Calculated properties

G0W0@ωB97X-D3(BJ)//ωB97X-D3(BJ) gives gaseous AlMe2(OAc) (name: (acetato)dimethylaluminium) (remark: not checked against measurements) a binding energy of occupied level 8 counted down from the HOMO, degenerate levels counted once of 15.1 eV, a binding energy of occupied level 9 counted down from the HOMO, degenerate levels counted once of 16.7 eV, a binding energy of occupied level 10 counted down from the HOMO, degenerate levels counted once of 17.2 eV, a binding energy of occupied level 11 counted down from the HOMO, degenerate levels counted once of 19.2 eV, a binding energy of occupied level 12 counted down from the HOMO, degenerate levels counted once of 21.7 eV and a binding energy of occupied level 13 counted down from the HOMO, degenerate levels counted once of 24.9 eV.
G0W0@ωB97X-D3(BJ)//ωB97X-D3(BJ) gives gaseous AlMe2(NiPr2) (name: (diisopropylamido)dimethylaluminium) (remark: not checked against measurements) a binding energy of occupied level 8 counted down from the HOMO, degenerate levels counted once of 13.5 eV, a binding energy of occupied level 9 counted down from the HOMO, degenerate levels counted once of 13.9 eV, a binding energy of occupied level 10 counted down from the HOMO, degenerate levels counted once of 14.1 eV, a binding energy of occupied level 11 counted down from the HOMO, degenerate levels counted once of 14.6 eV, a binding energy of occupied level 12 counted down from the HOMO, degenerate levels counted once of 14.8 eV and a binding energy of occupied level 13 counted down from the HOMO, degenerate levels counted once of 15.5 eV.
G0W0@ωB97X-D3(BJ)//ωB97X-D3(BJ) gives gaseous InFBr2 (name: dibromofluoroindium) (remark: not checked against measurements) a binding energy of occupied level 8 counted down from the HOMO, degenerate levels counted once of 15.7 eV, a binding energy of occupied level 9 counted down from the HOMO, degenerate levels counted once of 24.3 eV, a binding energy of occupied level 10 counted down from the HOMO, degenerate levels counted once of 26.5 eV, a binding energy of occupied level 11 counted down from the HOMO, degenerate levels counted once of 26.5 eV and a binding energy of occupied level 12 counted down from the HOMO, degenerate levels counted once of 35.1 eV.
G0W0@ωB97X-D3(BJ)//ωB97X-D3(BJ) gives gaseous SnEtCl3 (name: trichloro(ethyl)tin) (remark: not checked against measurements) a binding energy of occupied level 8 counted down from the HOMO, degenerate levels counted once of 14.2 eV, a binding energy of occupied level 9 counted down from the HOMO, degenerate levels counted once of 15.4 eV, a binding energy of occupied level 10 counted down from the HOMO, degenerate levels counted once of 16.4 eV, a binding energy of occupied level 11 counted down from the HOMO, degenerate levels counted once of 17.0 eV, a binding energy of occupied level 12 counted down from the HOMO, degenerate levels counted once of 21.3 eV and a binding energy of occupied level 13 counted down from the HOMO, degenerate levels counted once of 24.7 eV.
G0W0@ωB97X-D3(BJ)//ωB97X-D3(BJ) gives gaseous GaCp3 (name: tris(cyclopentadienyl)gallium) (remark: not checked against measurements) a binding energy of occupied level 8 counted down from the HOMO, degenerate levels counted once of 13.6 eV, a binding energy of occupied level 9 counted down from the HOMO, degenerate levels counted once of 13.8 eV, a binding energy of occupied level 10 counted down from the HOMO, degenerate levels counted once of 14.8 eV, a binding energy of occupied level 11 counted down from the HOMO, degenerate levels counted once of 17.1 eV, a binding energy of occupied level 12 counted down from the HOMO, degenerate levels counted once of 17.8 eV and a binding energy of occupied level 13 counted down from the HOMO, degenerate levels counted once of 22.0 eV.
G0W0@ωB97X-D3(BJ)//ωB97X-D3(BJ) gives gaseous ZnH(NEtMe) (name: (ethylmethylamido)hydridozinc) (remark: not checked against measurements) a binding energy of occupied level 8 counted down from the HOMO, degenerate levels counted once of 15.0 eV, a binding energy of occupied level 9 counted down from the HOMO, degenerate levels counted once of 15.4 eV, a binding energy of occupied level 10 counted down from the HOMO, degenerate levels counted once of 15.8 eV, a binding energy of occupied level 11 counted down from the HOMO, degenerate levels counted once of 17.0 eV, a binding energy of occupied level 12 counted down from the HOMO, degenerate levels counted once of 17.0 eV and a binding energy of occupied level 13 counted down from the HOMO, degenerate levels counted once of 19.5 eV.
G0W0@ωB97X-D3(BJ)//ωB97X-D3(BJ) gives gaseous TeEtCl (name: chloro(ethyl)tellurium) (remark: not checked against measurements) a binding energy of occupied level 8 counted down from the HOMO, degenerate levels counted once of 16.0 eV, a binding energy of occupied level 9 counted down from the HOMO, degenerate levels counted once of 18.9 eV, a binding energy of occupied level 10 counted down from the HOMO, degenerate levels counted once of 21.2 eV, a binding energy of occupied level 11 counted down from the HOMO, degenerate levels counted once of 24.6 eV and a binding energy of occupied level 12 counted down from the HOMO, degenerate levels counted once of 25.1 eV.
G0W0@ωB97X-D3(BJ)//ωB97X-D3(BJ) predicts that gaseous SnH3Et (name: ethyltrihydridotin) (remark: not checked against measurements) has a binding energy of occupied level 8 counted down from the HOMO, degenerate levels counted once of 20.4 eV and a binding energy of occupied level 9 counted down from the HOMO, degenerate levels counted once of 24.2 eV.
G0W0@ωB97X-D3(BJ)//ωB97X-D3(BJ) predicts that gaseous AlCl3(thf) (name: trichloro(tetrahydrofuran)aluminium) (remark: not checked against measurements) has a binding energy of occupied level 8 counted down from the HOMO, degenerate levels counted once of 13.7 eV, a binding energy of occupied level 9 counted down from the HOMO, degenerate levels counted once of 14.1 eV, a binding energy of occupied level 10 counted down from the HOMO, degenerate levels counted once of 14.1 eV, a binding energy of occupied level 11 counted down from the HOMO, degenerate levels counted once of 15.2 eV, a binding energy of occupied level 12 counted down from the HOMO, degenerate levels counted once of 15.8 eV and a binding energy of occupied level 13 counted down from the HOMO, degenerate levels counted once of 16.4 eV.
G0W0@ωB97X-D3(BJ)//ωB97X-D3(BJ) gives gaseous MgCl(NHMe) (name: chloro(methylamido)magnesium) (remark: not checked against measurements) a binding energy of occupied level 8 counted down from the HOMO, degenerate levels counted once of 21.2 eV, a binding energy of occupied level 9 counted down from the HOMO, degenerate levels counted once of 24.0 eV and a binding energy of occupied level 10 counted down from the HOMO, degenerate levels counted once of 26.3 eV.
G0W0@ωB97X-D3(BJ)//ωB97X-D3(BJ) predicts that gaseous GaMe2(SH) (name: dimethyl(sulfanyl)gallium) (remark: not checked against measurements) has a binding energy of occupied level 8 counted down from the HOMO, degenerate levels counted once of 22.2 eV and a binding energy of occupied level 9 counted down from the HOMO, degenerate levels counted once of 26.0 eV.
G0W0@ωB97X-D3(BJ)//ωB97X-D3(BJ) gives gaseous SbMe2(NiPr2) (name: (diisopropylamido)dimethylantimony) (remark: not checked against measurements) a binding energy of occupied level 8 counted down from the HOMO, degenerate levels counted once of 13.9 eV, a binding energy of occupied level 9 counted down from the HOMO, degenerate levels counted once of 14.2 eV, a binding energy of occupied level 10 counted down from the HOMO, degenerate levels counted once of 14.7 eV, a binding energy of occupied level 11 counted down from the HOMO, degenerate levels counted once of 15.4 eV, a binding energy of occupied level 12 counted down from the HOMO, degenerate levels counted once of 15.9 eV and a binding energy of occupied level 13 counted down from the HOMO, degenerate levels counted once of 16.7 eV.
G0W0@ωB97X-D3(BJ)//ωB97X-D3(BJ) predicts that gaseous SnOBr2 (name: dibromooxotin) (remark: not checked against measurements) has a binding energy of occupied level 8 counted down from the HOMO, degenerate levels counted once of 16.4 eV, a binding energy of occupied level 9 counted down from the HOMO, degenerate levels counted once of 24.8 eV, a binding energy of occupied level 10 counted down from the HOMO, degenerate levels counted once of 25.2 eV and a binding energy of occupied level 11 counted down from the HOMO, degenerate levels counted once of 27.1 eV.